DFT results

Formula & Symmetry & Theory & Result \\
\hline
monoclinic Ca3YZr2As6 & C2/m & r²SCAN & imaginary dielectric function ε2 (interband only) at 0.5 eV 16; imaginary dielectric function ε2 (interband only) at 0.75 eV 11; imaginary dielectric function ε2 (interband only) at 1 eV 8.0; imaginary dielectric function ε2 (interband only) at 1.25 eV 13; imaginary dielectric function ε2 (interband only) at 1.5 eV 14; imaginary dielectric function ε2 (interband only) at 2 eV 13 \\
trigonal Ba3Mg2 & P-3m1 & r²SCAN & average imaginary part of the interband relative permittivity (800–2500 nm) 21 \\
trigonal LaCoTeO6 & P312 & r²SCAN+U & principal EFG component Vzz at the La site -15.7 ×10²¹ V/m²; quadrupole asymmetry parameter for lanthanum 0.00; modulus of the lanthanum nuclear quadrupole coupling e²Qq/h 78.4 MHz; maximum lanthanum nuclear quadrupole resonance (NQR) frequency 16.8 MHz; principal EFG component Vzz at the Co site 0.48 ×10²¹ V/m²; quadrupole asymmetry parameter for cobalt 0.00 \\
C14H18N2OS & P-1 & r²SCAN+rVV10 shifted to the HSE06 gap & photon energy at which the direct absorption coefficient reaches 1 μm⁻¹ 4.34 eV; calculated offset of the absorption onset above the band gap 0.10 eV; photon energy at which the direct absorption coefficient reaches 10 μm⁻¹ 4.36 eV; α at 589 nm (direct transitions only) 0.00 per μm; theoretical maximum power conversion efficiency of a 0.5 μm thick solar cell from direct absorption 0.0 % \\